DFT results

We ran r2SCAN+rVV10 on P4/nmm SrHCl(101) on F-43m GaP(110) and found that its interfacial work of separation is 0.50 J/m2, its shortest film–substrate distance is 1.66 angstrom and its interface dipole barrier is -0.62 eV.

We ran r2SCAN+rVV10 on CdS(100) [F-43m] covered by PtGeSe(010) [Pca2_1] and found that its interfacial work of separation is 0.60 J/m2, its shortest film–substrate distance is 2.95 angstrom and its interface dipole barrier is 0.23 eV.

We ran r2SCAN+rVV10 on AlAs(110) [F-43m] covered by CuAlSe2(110) [I-42d] and found that its interfacial work of separation is 1.51 J/m2, its shortest cross-interface distance d_min is 2.34 angstrom and its interface dipole potential step is 0.10 eV.

We ran r2SCAN+rVV10 on ScNiBi(110) [F-43m] covered by ZnSnSb2(110) [I-42d] and found that its interfacial work of separation is 1.90 J/m2, its shortest film–substrate distance is 2.52 angstrom and its interface dipole barrier is 0.29 eV.

We ran r2SCAN+rVV10 on Al(001) bonded to AlN(10−10) (wurtzite type) (remark: this method failed its lab check) and found that its interfacial work of separation is 2.14 J/m2, its adhesion work (no more than twice the surface energy of the metal) is 2.14 J/m2 and its contact angle is 38 degrees.

We ran r2SCAN+rVV10 on Fm-3m BaF2(110) on I-42m Cu2ZnSiTe4(110) and found that its interfacial work of separation is 0.39 J/m2, its shortest film–substrate distance is 1.99 angstrom and its interface dipole barrier is -2.23 eV.

We ran r2SCAN+rVV10 on Amm2 BaTiO3(010) on Cm AlGa3N4(010) [wurtzite (11-20)] and found that its interfacial work of separation is 1.57 J/m2 and its shortest film–substrate distance is 1.81 angstrom.

We ran r2SCAN+rVV10 on Pm-3m K3AuO(110) on R3m GeTe(11-20) and found that its interfacial work of separation is 0.90 J/m2, its shortest film–substrate distance is 1.73 angstrom and its interface dipole barrier is -2.97 eV.